Simulation summary

With DFT-r2SCAN, we obtain for UMn₄Al₈ (I4/mmm) a modulus of rigidity of 81 GPa and a Young's modulus E of 192 GPa.